r2SCAN with HSE06 band edges predicts that a copper substitutional on carbon in 3C-SiC (optimal growth conditions for doping, Cu at -0.1 eV and C at -0.59 eV on a chemical-potential scale where the pure elements are 0) (remark: a lower state may be missing; not checked against measurements) has a defect formation energy at the valence band maximum (q = +1) of 4.23 eV and a defect formation energy at the valence band maximum (q = 0) of 6.05 eV.
r2SCAN with HSE06 band edges + a polaron self-interaction correction gives a calcium substitutional on dysprosium in Dy$_{2}$O$_{3}$ (Ia$\bar{3}$, cubic) (Wyckoff site 8a, coordination number 6 with O ligands, mean distance 2.28 Å, optimal growth conditions for this dopant, elemental-referenced chemical potentials -5.31 eV (Ca) and -7.83 eV (Dy)) (remark: the guest's 4f shell is frozen; not checked against measurements) a defect formation energy at the valence band maximum (q = 0) of 1.61 eV.
r2SCAN with HSE06 band edges predicts that the boron interstitial in Si$_{2}$CN$_{4}$ (Aea2, orthorhombic) (with the chemical potential of boron at -2.75 eV with respect to the elemental reference phase) (remark: a lower state may be missing; the host itself is unstable; the chemical potentials are unsure; an unsure finite-size correction; not checked against measurements) has a defect formation energy at the valence band maximum (q = +3) of 0.64 eV and a defect formation energy at the valence band maximum (q = -3) of 18.04 eV.
r2SCAN with HSE06 band edges predicts that interstitial N in wurtzite ZnO (P63mc) (in the growth that favours it most, with chemical potentials relative to the elements of -1.03 eV for N) (remark: a lower state may be missing; an unsure finite-size correction; not checked against measurements) has a defect formation energy at the valence band maximum (q = +3) of 3.94 eV.
r2SCAN+rVV10 with HSE06 band edges gives As on Ge's site in alpha-GeTe (R3m) (in the growth that favours it most, with chemical potentials relative to the elements of -0.05 eV for As and -0.08 eV for Ge) (remark: the defect may not keep this charge in a larger cell; not checked against measurements) a defect formation energy at the valence band maximum (q = -1) of 1.64 eV.
r2SCAN+rVV10 with HSE06 band edges gives an arsenic substitutional on bismuth in α-Bi$_{2}$Te$_{3}$ (optimal growth conditions for doping, As at 0 eV and Bi at -0.66 eV on a chemical-potential scale where the pure elements are 0) (remark: not checked against measurements) a defect formation energy at the valence band maximum (q = 0) of 0.19 eV, a defect formation energy at the valence band maximum (q = -2) of 2.49 eV and a defect formation enthalpy with the Fermi energy at midgap of 0.19 eV.
r2SCAN with HSE06 band edges gives a sodium substitutional on indium in ordered In$_{0.125}$Al$_{0.875}$N (Cm, monoclinic) (ordered alloy, chemical potentials vs. elemental references: -0.84 eV (Na), 0 eV (In)) (remark: an unsure finite-size correction; not checked against measurements) a defect formation energy at the valence band maximum (q = -2) of 8.35 eV.
r2SCAN+rVV10 with HSE06 band edges predicts that K on W's site in 2H-WSe2 (P63/mmc) (in the growth that favours it most, with chemical potentials relative to the elements of -2.35 eV for K and -1.76 eV for W) (remark: not checked against measurements) has a defect formation energy at the valence band maximum (q = -1) of 6.53 eV, a defect formation energy at the valence band maximum (q = -2) of 7.42 eV, a defect formation energy at the valence band maximum (q = -3) of 9.00 eV and a defect formation enthalpy with the Fermi energy at midgap of 5.78 eV.
DFT-HSE06 gives the tantalum interstitial in ordered Hf$_{0.5}$Zr$_{0.5}$O$_{2}$ (P$\bar{1}$, triclinic) (ordered alloy, elemental reference states for all atomic chemical potentials) (remark: a lower state may be missing; an unsure finite-size correction; a hybrid suits this metal reservoir poorly; not checked against measurements) a defect formation energy at the valence band maximum (q = +5) of -11.23 eV.
r2SCAN with HSE06 band edges predicts that a hydrogen substitutional on nitrogen in α-Si$_{3}$N$_{4}$ (P31c, trigonal) (Wyckoff site 2a, coordination number 3 with Si ligands, mean distance 1.73 Å, optimal growth conditions for this dopant, elemental-referenced chemical potentials -0.71 eV (H) and -2.23 eV (N)) (remark: not checked against measurements) has a defect formation energy at the valence band maximum (q = +2) of 0.34 eV, a defect formation energy at the valence band maximum (q = +1) of 2.07 eV, a defect formation energy at the valence band maximum (q = 0) of 3.79 eV, a defect formation energy at the valence band maximum (q = -1) of 8.05 eV, a defect formation energy at the valence band maximum (q = -2) of 12.38 eV and a defect formation enthalpy with the Fermi energy at midgap of 3.79 eV.
r2SCAN with HSE06 band edges predicts that substitutional cobalt in diamond-cubic Ge (optimal growth conditions for doping, Co at -0.25 eV and Ge at 0 eV on a chemical-potential scale where the pure elements are 0) (remark: an unsure finite-size correction; the defect may not keep this charge in a larger cell; not checked against measurements) has a defect formation energy at the valence band maximum (q = -3) of 4.16 eV.
r2SCAN+rVV10 with HSE06 band edges gives an antimony substitutional on tellurium in 2H-MoTe$_{2}$ (optimal growth conditions for doping, Sb at -0.03 eV and Te at -0.35 eV on a chemical-potential scale where the pure elements are 0) (remark: not checked against measurements) a defect formation energy at the valence band maximum (q = -1) of 1.28 eV and a defect formation enthalpy with the Fermi energy at midgap of 0.69 eV.
r2SCAN with HSE06 band edges gives the ruthenium interstitial in α-GaN (growth conditions chosen to minimise the dopant's formation energy, Ru chemical potential -0.79 eV referenced to the element) (remark: a lower state may be missing; an unsure finite-size correction; not checked against measurements) a defect formation energy at the valence band maximum (q = +3) of 4.00 eV.
r2SCAN with HSE06 band edges predicts that the oxygen interstitial in sellaite (MgF$_{2}$) (growth conditions chosen to minimise the dopant's formation energy, O chemical potential -1.1 eV referenced to the element) (remark: a lower state may be missing; not checked against measurements) has a defect formation energy at the valence band maximum (q = +1) of 3.12 eV, a defect formation energy at the valence band maximum (q = 0) of 4.74 eV, a defect formation energy at the valence band maximum (q = -1) of 9.41 eV and a defect formation enthalpy with the Fermi energy at midgap of 4.68 eV.
r2SCAN with HSE06 band edges predicts that W on Cu's site in Cu2O (Pn-3m) (in the growth that favours it most, with chemical potentials relative to the elements of -4.55 eV for W and 0 eV for Cu) (remark: not checked against measurements) has a defect formation energy at the valence band maximum (q = +2) of 5.71 eV, a defect formation energy at the valence band maximum (q = +1) of 5.44 eV, a defect formation energy at the valence band maximum (q = 0) of 6.66 eV, a defect formation energy at the valence band maximum (q = -1) of 8.08 eV and a defect formation enthalpy with the Fermi energy at midgap of 6.46 eV.
r2SCAN+rVV10 with HSE06 band edges gives Ni on In's site in zinc-blende InSb (F-43m) (in the growth that favours it most, with chemical potentials relative to the elements of -0.33 eV for Ni and -0.19 eV for In) (remark: an unsure finite-size correction; not checked against measurements) a defect formation energy at the valence band maximum (q = 0) of 1.96 eV, a defect formation energy at the valence band maximum (q = -1) of 2.06 eV, a defect formation energy at the valence band maximum (q = -2) of 2.74 eV and a defect formation enthalpy with the Fermi energy at midgap of 1.87 eV.
r2SCAN with HSE06 band edges gives a boron substitutional on oxygen in α-Ga$_{2}$O$_{3}$ (optimal growth conditions for doping, B at -1.53 eV and O at -3.34 eV on a chemical-potential scale where the pure elements are 0) (remark: not checked against measurements) a defect formation energy at the valence band maximum (q = +3) of -6.52 eV, a defect formation energy at the valence band maximum (q = -1) of 10.56 eV, a defect formation energy at the valence band maximum (q = -2) of 14.88 eV, a defect formation energy at the valence band maximum (q = -3) of 20.15 eV and a defect formation enthalpy with the Fermi energy at midgap of 0.44 eV.
r2SCAN+rVV10 with HSE06 band edges gives a silicon substitutional on phosphorus in ordered InAs$_{0.25}$P$_{0.75}$ (P$\bar{4}$3m, cubic) (ordered alloy, at the chemical-potential limit that minimizes the defect formation energy, μ_Si = 0 eV and μ_P = -0.7 eV referenced to the elements) (remark: the defect may not keep this charge in a larger cell; not checked against measurements) a defect formation energy at the valence band maximum (q = +1) of 1.82 eV.
DFT-HSE06 gives the argon interstitial in ferroelectric orthorhombic HfO$_{2}$ (atoms exchanged with reservoirs of the pure elements) (remark: a lower state may be missing; the guest may have taken a host atom's site; not checked against measurements) a defect formation energy at the valence band maximum (q = +2) of 4.30 eV.
r2SCAN with HSE06 band edges gives a boron substitutional on lithium in ferroelectric LiNbO$_{3}$ (optimal growth conditions for doping, B at -1.21 eV and Li at -1.97 eV on a chemical-potential scale where the pure elements are 0) (remark: not checked against measurements) a defect formation energy at the valence band maximum (q = +2) of -6.30 eV and a defect formation enthalpy with the Fermi energy at midgap of -1.27 eV.
r2SCAN with HSE06 band edges gives interstitial Na in cubic SrTiO3 (Pm-3m) (in the growth that favours it most, with chemical potentials relative to the elements of 0 eV for Na) (remark: a lower state may be missing; not checked against measurements) a defect formation energy at the valence band maximum (q = +1) of -0.06 eV and a defect formation enthalpy with the Fermi energy at midgap of 1.61 eV.
r2SCAN with HSE06 band edges predicts that a nickel substitutional on gallium in zinc-blende GaAs (F$\bar{4}$3m, cubic) (optimal growth conditions for doping, Ni at -0.36 eV and Ga at -0.67 eV on a chemical-potential scale where the pure elements are 0) (remark: the defect may not keep this charge in a larger cell; not checked against measurements) has a defect formation energy at the valence band maximum (q = -3) of 4.97 eV.
DFT-HSE06 gives the phosphorus interstitial in 1T-HfS$_{2}$ (P$\bar{3}$m1, trigonal) (atoms exchanged with reservoirs of the pure elements) (remark: a lower state may be missing; not checked against measurements) a defect formation energy at the valence band maximum (q = -1) of 4.45 eV.
r2SCAN+rVV10 with HSE06 band edges gives the aluminum interstitial in gamma-InSe (R3m, rhombohedral) (growth conditions chosen to minimise the dopant's formation energy, Al chemical potential -0.72 eV referenced to the element) (remark: a lower state may be missing; the guest may have taken a host atom's site; not checked against measurements) a defect formation energy at the valence band maximum (q = +1) of 0.74 eV and a defect formation enthalpy with the Fermi energy at midgap of 1.31 eV.
r2SCAN with HSE06 band edges gives an indium substitutional on aluminum in zinc-blende AlAs (optimal growth conditions for doping, In at 0 eV and Al at -0.47 eV on a chemical-potential scale where the pure elements are 0) (remark: not checked against measurements) a defect formation energy at the valence band maximum (q = 0) of 0.12 eV and a defect formation enthalpy with the Fermi energy at midgap of 0.12 eV.
r2SCAN with HSE06 band edges gives the platinum interstitial in rhombohedral LaAlO$_{3}$ (R$\bar{3}$c, rhombohedral) (growth conditions chosen to minimise the dopant's formation energy, Pt chemical potential 0 eV referenced to the element) (remark: not converged with the cell's size; a lower state may be missing; not checked against measurements) a defect formation energy at the valence band maximum (q = +3) of 1.58 eV.
r2SCAN with HSE06 band edges gives interstitial Mn in C (Fd-3m) (in the growth that favours it most, with chemical potentials relative to the elements of -0.31 eV for Mn) (remark: a lower state may be missing; an unsure finite-size correction; not checked against measurements) a defect formation energy at the valence band maximum (q = +2) of 13.69 eV.
r2SCAN+rVV10 with HSE06 band edges predicts that the sodium interstitial in 2H-WS$_{2}$ (growth conditions chosen to minimise the dopant's formation energy, Na chemical potential -1.22 eV referenced to the element) (remark: a lower state may be missing; not checked against measurements) has a defect formation energy at the valence band maximum (q = +1) of 0.21 eV and a defect formation enthalpy with the Fermi energy at midgap of 1.00 eV.
r2SCAN with HSE06 band edges predicts that an indium substitutional on magnesium in MgO (Fm$\bar{3}$m, cubic) (optimal growth conditions for doping, In at -0.02 eV and Mg at -2.87 eV on a chemical-potential scale where the pure elements are 0) (remark: not checked against measurements) has a defect formation energy at the valence band maximum (q = +1) of -2.53 eV, a defect formation energy at the valence band maximum (q = -1) of 9.24 eV and a defect formation enthalpy with the Fermi energy at midgap of 0.74 eV.
r2SCAN with HSE06 band edges predicts that a boron substitutional on oxygen in alpha-Al$_{2}$O$_{3}$ (optimal growth conditions for doping, B at -0.09 eV and O at -5.51 eV on a chemical-potential scale where the pure elements are 0) (remark: an unsure finite-size correction; not checked against measurements) has a defect formation energy at the valence band maximum (q = +5) of -10.88 eV, a defect formation energy at the valence band maximum (q = +4) of -8.15 eV, a defect formation energy at the valence band maximum (q = +3) of -6.34 eV and a defect formation energy at the valence band maximum (q = -3) of 25.39 eV.
r2SCAN+rVV10 with HSE06 band edges gives a gallium substitutional on aluminum in ordered In$_{0.75}$Al$_{0.25}$As (P$\bar{4}$3m, cubic) (ordered alloy, at the chemical-potential limit that minimizes the defect formation energy, μ_Ga = -0.16 eV and μ_Al = -0.49 eV referenced to the elements) (remark: not checked against measurements) a defect formation energy at the valence band maximum (q = 0) of 0.06 eV and a defect formation enthalpy with the Fermi energy at midgap of 0.06 eV.
DFT-HSE06 predicts that a tantalum substitutional on boron in cubic BAs (atoms exchanged with reservoirs of the pure elements) (remark: a hybrid suits this metal reservoir poorly; not checked against measurements) has a defect formation energy at the valence band maximum (q = -2) of 8.08 eV.